First-principles data

With PBEsol+DMFT, we obtain for Mo₆IrAl (Pm-3, No. 200) a largest lasting moment of a d shell in the paramagnet of 0.106 μB, a largest instantaneous moment of a d shell of 1.763 μB and a mass enhancement of the quasiparticles of 1.095.